First-principles data

TiTaCo₃Ag intermetallic (R3m), in the TiTaCo₃Cu lattice / HISS / density of states within about 0.2 eV of the Fermi energy 0.536 states/eV per atom
hafnium molybdenum carbide (Hf₃MoC₄) (I4/mmm) / r2SCAN+SOC / density of states within about 0.2 eV of the Fermi energy 0.334 states/eV per atom
VFe₂Pd₆ intermetallic (Fmmm), under uniaxial strain of -3% in the [001] direction, other dimensions fixed / DFT-PBEsol (remark: doubtful) / density of states within about 0.2 eV of the Fermi energy 0.769 states/eV per atom / spin polarisation of the electronic states near the Fermi level -44.11 % / max. atomic spin moment m_s 2.812 Bohr magnetons / strain energy per atom 10.38 meV/atom / σ_uniaxial (tensile > 0) -8.385 GPa
HfTa₃V₄ intermetallic (P4/mmm) / DFT-PBEsol / density of states within about 0.2 eV of the Fermi energy 1.798 states/eV per atom
strontium gold aluminum germanide (Sr₂Au₃AlGe₄) (P4̄m2) / DFT (LDA) / density of states within about 0.2 eV of the Fermi energy 0.313 states/eV per atom
calcium molybdenum silver oxide (Ca₂MoAgO₆) (C2/m) / SCAN / density of states within about 0.2 eV of the Fermi energy 0.351 states/eV per atom
Sn₃Se₄Te₂ (Cm), at a pressure of 4.5 GPa / rev-vdW-DF2 / density of states within about 0.2 eV of the Fermi energy 0.406 states/eV per atom
Bi₂GeN (P6₃/mmc) / SCAN / density of states within about 0.2 eV of the Fermi energy 0.392 states/eV per atom
Ag₃Al₅ intermetallic (Cm) / DFT (LDA) / density of states within about 0.2 eV of the Fermi energy 0.264 states/eV per atom
1T-PdSe2 (P-3m1), -2.4% uniaxial strain along [0001] / DFT (LDA) / density of states within about 0.2 eV of the Fermi energy 0.398 states/eV per atom / mean carrier speed at the Fermi energy 5.791 10⁵ m/s / strain energy per atom 2.256 meV/atom / σ_uniaxial (tensile > 0) -1.649 GPa
TiCrIrZn intermetallic (F4̄3m), -2% axial strain in the [001] direction / DFT-PBEsol / density of states within about 0.2 eV of the Fermi energy 0.269 states/eV per atom / mean carrier speed at the Fermi energy 2.205 10⁵ m/s / spin polarisation of the electronic states near the Fermi level -67.74 % / max. atomic spin moment m_s 2.798 Bohr magnetons / E_MCA (positive: easy axis, negative: easy plane) -0.086 meV/atom / magnetocrystalline anisotropy energy density (positive for an easy axis) -1.002 MJ/m³
Ti₅V₂ intermetallic (R3̄m) / OFR2 / density of states within about 0.2 eV of the Fermi energy 1.385 states/eV per atom
CuS (copper(II) sulphide) (P6₃/mmc) / DFT-HSE06 / density of states within about 0.2 eV of the Fermi energy 0.601 states/eV per atom / mean carrier speed at the Fermi energy 4.422 10⁵ m/s
cubic BaFeO₃, +1.2% axial strain in the [111] direction / optPBE-vdW / density of states within about 0.2 eV of the Fermi energy 0.251 states/eV per atom / spin polarisation of the electronic states near the Fermi level -20.83 % / max. atomic spin moment m_s 2.858 Bohr magnetons / strain energy per atom 1.380 meV/atom / σ_uniaxial (tensile > 0) 3.085 GPa
HfPt₂ intermetallic (I4/mmm) / SOGGA / density of states within about 0.2 eV of the Fermi energy 0.596 states/eV per atom / mean carrier speed at the Fermi energy 4.180 10⁵ m/s
MoRu2 (C2/m), +1% uniaxial strain along [100] / WC / density of states within about 0.2 eV of the Fermi energy 0.844 states/eV per atom
manganese ruthenium bromide (MnRuBr₆) (C2/m), -2.4% equibiaxial strain in (010) / rev-vdW-DF2 / density of states within about 0.2 eV of the Fermi energy 0.767 states/eV per atom / spin polarisation of the electronic states near the Fermi level -13.68 % / max. atomic spin moment m_s 3.821 Bohr magnetons / strain energy per atom 6.526 meV/atom / average in-plane stress (σ_xx + σ_yy)/2 (tensile > 0) -1.703 GPa
titanium tantalum boride (TiTa₃B₄) (Pmm2) / MS1 / density of states within about 0.2 eV of the Fermi energy 0.241 states/eV per atom
WNb2Ge2Si4 (C2/m), +3% uniaxial strain along [001] / DFT-r2SCAN / density of states within about 0.2 eV of the Fermi energy 0.261 states/eV per atom / strain energy per atom 14.63 meV/atom / σ_uniaxial (tensile > 0) 10.21 GPa
Cu₂Si₂PBi₃ (C2) / DFT-HSE06 / density of states within about 0.2 eV of the Fermi energy 0.054 states/eV per atom
Rh3Te2 (R32) / DFT-HSE06 / density of states within about 0.2 eV of the Fermi energy 0.438 states/eV per atom
Nb3Au2 (I4/mmm), -1.5% uniaxial strain along [001] / OFR2 / density of states within about 0.2 eV of the Fermi energy 0.658 states/eV per atom / strain energy per atom 2.721 meV/atom / σ_uniaxial (tensile > 0) -3.264 GPa
ordered TaCoSi₀.₅Ge₀.₅ (Pm) / HISS / density of states within about 0.2 eV of the Fermi energy 0.414 states/eV per atom
zinc lead titanium nitride (ZnPbTi₄N₂) (P6̄m2), +0.8% equibiaxial strain in (0001) / r2SCAN-L / density of states within about 0.2 eV of the Fermi energy 0.614 states/eV per atom
Al₄W₂Mo₃ intermetallic (P3̄m1) / DFT-HSE06 / density of states within about 0.2 eV of the Fermi energy 0.569 states/eV per atom
Ir₂Co₃Rh intermetallic (Pmm2) / DFT-PBEsol / density of states within about 0.2 eV of the Fermi energy 1.312 states/eV per atom / spin polarisation of the electronic states near the Fermi level -16.80 % / max. atomic spin moment m_s 1.583 Bohr magnetons
Sc2Rh4Ag2B (I4/mmm) / DFT-PBEsol / density of states within about 0.2 eV of the Fermi energy 0.318 states/eV per atom / shear modulus (VRH average) 69.29 GPa / aggregate Young's modulus Y (VRH) 184.1 GPa / elastic stiffness constant C11 304.4 GPa / elastic stiffness constant C12 86.39 GPa / elastic stiffness constant C13 141.5 GPa
Pt₇Ag intermetallic (Fm3̄m) / LDA (VWN) (remark: doubtful) / density of states within about 0.2 eV of the Fermi energy 1.283 states/eV per atom
ZrNiGe4 (P4/mmm), +2% biaxial strain in the (001) plane, other dimensions held / AM05 / density of states within about 0.2 eV of the Fermi energy 0.465 states/eV per atom
TiMnPdCd intermetallic (Pmmm) / optB88-vdW (remark: doubtful) / density of states within about 0.2 eV of the Fermi energy 0.811 states/eV per atom / mean carrier speed at the Fermi energy 2.476 10⁵ m/s / spin polarisation of the electronic states near the Fermi level -64.15 % / max. atomic spin moment m_s 2.261 Bohr magnetons
ZnNiPd₆ intermetallic (P4/mmm) / DFT-PBEsol / density of states within about 0.2 eV of the Fermi energy 1.467 states/eV per atom / spin polarisation of the electronic states near the Fermi level -14.78 % / max. atomic spin moment m_s 0.212 Bohr magnetons
MgAu₅Zn₂ intermetallic (I4/mmm), in the MgAu₅Ag₂ lattice / DFT-HSE06 / density of states within about 0.2 eV of the Fermi energy 0.254 states/eV per atom